First-principles data

At the PBEsol + non-self-consistent spin-orbit coupling on rescaled r2SCAN geometries level, a free-standing 0.44 nm thick (10-10) film of Pt2Al3 (space group P-3m1) (4 atomic layers, both faces Al-terminated, 300 K, current along [1-210]) (remark: not checked against measurements; very sensitive to the Fermi level) shows a ballistic conductance per width of 2.19 G₀/nm, a ballistic conductance per cross-sectional area of 0.389 ×10¹⁵ S/m², a ratio to the bulk's ballistic conductance per area of 0.813 and a ratio to the bulk's conductivity (at the same constant relaxation time) of 0.496.
At the PBEsol on rescaled r2SCAN geometries level, a free-standing (111) slab, 1.16 nm thick, of cubic TaC (space group Fm3̄m, No. 225) (thickness 9 atomic layers, two Ta-terminated surfaces, T = 300 K, I ∥ [12̄1]) (remark: not checked against measurements) shows a ballistic conductance per width (Fermi level shifted by -0.2 eV) of 8.11 G₀/nm, a ballistic conductance per width (Fermi level shifted by -0.1 eV) of 6.54 G₀/nm, a ballistic conductance per width (Fermi level shifted by +0.1 eV) of 8.03 G₀/nm and a ballistic conductance per width (Fermi level shifted by +0.2 eV) of 9.19 G₀/nm.
At the RPBE on rescaled r2SCAN geometries level, a free-standing (001) slab, 1.75 nm thick, of orthorhombic Ni₂Si (space group Pnma, No. 62) (30 atomic layers thick, terminated on each side by Ni 0.64 Å above the next Si plane before relaxation, current in the [010] direction at 300 K) (remark: not checked against measurements) shows a ballistic conductance per width (Fermi level shifted by -0.2 eV) of 10.0 G₀/nm, a ballistic conductance per width (Fermi level shifted by -0.1 eV) of 11.7 G₀/nm, a ballistic conductance per width (Fermi level shifted by +0.1 eV) of 13.2 G₀/nm and a ballistic conductance per width (Fermi level shifted by +0.2 eV) of 15.4 G₀/nm.
At the r²SCAN level, a free-standing (100) slab, 1.68 nm thick, of orthorhombic PdSi (space group Pnma, No. 62) (24 atomic layers thick, terminated on each side by Si 0.97 Å above the next Pd plane before relaxation, current in the [010] direction at 300 K) (remark: not checked against measurements) shows a ballistic conductance per width of 8.63 G₀/nm, a ballistic conductance per cross-sectional area of 0.399 ×10¹⁵ S/m², a ratio to the bulk's ballistic conductance per area of 0.812 and a ratio to the bulk's conductivity (at the same constant relaxation time) of 0.529.